DFT results

Compound; Case; Method; Remark; Result
OH/Si(111) at 1 ML coverage (one OH atop each surface Si); "band of the antisymmetric Mo-O stretch of O bonded to Mo (mixed with the bend of OH bonded to Si; one mode per cell) at the reacting site after the step O-H* + MoO2Cl2 → O-MoO2Cl* + HCl, A_cell = 1.2 nm²"; r2SCAN+rVV10; "an idealized termination; the product may have lower forms"; "mean length of the bonds involved in the stretch 1.704 Å; longitudinal Cartesian force constant between the bonded atoms 45.2 eV/Å²; assigned motion's contribution to the vibrational band 49 %"
(101) surface of α-cristobalite SiO2 with 4.9 Q³ silanols/nm²; "band of the O-H stretch of hydrogen-bonded OH bonded to Si (the lower in wavenumber of 2 such; one mode per cell) at the reacting site after the step O-Ru(EtCp)* + N2H4 → O-Ru(NHNH2)* + EtCpH (earlier: Ru(EtCp)(dmpd) binds at O-H and loses dmpd as Hdmpd; dmpd = 2,4-dimethylpentadienyl), A_cell = 1.6 nm²"; PBEsol; the product may have lower forms; mean length of the bonds involved in the stretch 1.068 Å
(0001) surface of β-Si3N4 bearing 6.0 NH2 and 6.0 NH per square nanometer; band of the antisymmetric N-H stretch of weakly hydrogen-bonded NH2 bonded to Si (4 modes per cell) at the reacting site before the step Ru(chd)(CO)3 → Ru(chd)(CO)2* + CO (chd = 1,3-cyclohexadiene), A_cell = 1.5 nm²; rev-vdW-DF2; -; mean length of the bonds involved in the stretch 1.021 Å
bare Cu(110); band of the symmetric Si-C stretch of CH3 bonded to Si (one mode per cell) at the reacting site after the step SiMe3(NMe2) → SiMe3* + NMe2*, 1.1 nm² cell; PBEsol; the product may have lower forms; mean length of the bonds involved in the stretch 1.891 Å
Si0.5Ge0.5(100), dimers OH-terminated on Si and H-terminated on Ge, alternating sides along the row; "band of the symmetric Si-C stretch of CH3 bonded to Si (mixed with the symmetric Si-O stretch of O bonded to two Si; the higher in wavenumber of 2 such; one mode per cell) at the reacting site after the step O-H* + SiMe3(NMe2) → O-SiMe3* + HNMe2, A_cell = 1.2 nm²"; rev-vdW-DF2; "one random arrangement of the alloy; the product may have lower forms"; mean length of the bonds involved in the stretch 1.876 Å
a-InGaZnO4 terminated by OH at an areal density of 6.9 nm⁻²; band of the O-H stretch of OH bonded to Ga (one mode per cell) at the reacting site after the step O-H* + O-AlMe2* → (O)2AlMe* + CH4 (earlier: AlMe3 monomer binds at O-H and loses Me as CH4), A_cell = 1.2 nm²; rev-vdW-DF2; "one small patch, and a learned potential made the glass; the product may have lower forms"; mean length of the bonds involved in the stretch 0.973 Å
Ru(0001) (clean); band of the symmetric Ru-F stretch of F bonded to three Ru (2 modes per cell) at the reacting site before the step WF4* → WF3* + F* (earlier: WF6 dissociates at its bond to F, then the fragment gives F to the face), A_cell = 1.0 nm²; rev-vdW-DF2; -; mean length of the bonds involved in the stretch 2.261 Å
AlN(10-10) with NH2 and H coadsorbed one per site on all first-layer Al and N atoms respectively; band of the symmetric N-H stretch of weakly hydrogen-bonded NH2 bonded to Al (2 modes per cell) at the reacting site before the step N-H* + N-Hf(NH2)3* → (N)2Hf(NH2)2* + NH3 (earlier: HfCl4 binds at N-H and loses Cl as HCl, then NH3 replaces the grafted group's Cl with NH2, releasing HCl (three times)), A_cell = 0.9 nm²; rev-vdW-DF2; -; mean length of the bonds involved in the stretch 1.023 Å